{"formula": "gaseous RhS⁻", "case": "triplet, anion of: rhodium monosulfide", "xc": "B2GP-PLYP-D3(BJ)//ωB97X-D3(BJ)", "remark": "the singlet is spin-contaminated, so the true gap is probably about twice this", "E(singlet) − E(triplet) [eV]": 0.13}
{"formula": "gaseous Ti(NH2)2", "case": "name: diamidotitanium", "xc": "r2SCAN-D4//ωB97X-D3(BJ)", "remark": "the singlet is spin-contaminated, so the true gap is probably about twice this", "E(singlet) − E(triplet) [eV]": 0.38}
{"formula": "gaseous Ir(O)H", "case": "name: hydridooxoiridium", "xc": "r2SCAN-D4//ωB97X-D3(BJ)", "remark": "the singlet is spin-contaminated, so the true gap may differ much", "E(singlet) − E(triplet) [eV]": 0.22}
{"formula": "gaseous WCl2Br⁺", "case": "triplet, cation of: bromodichlorotungsten", "xc": "PBE0-D3(BJ)//ωB97X-D3(BJ)", "remark": "the singlet is spin-contaminated, so the true gap may differ much; a ground state's spin is unsure", "E(singlet) − E(triplet) [eV]": 0.15}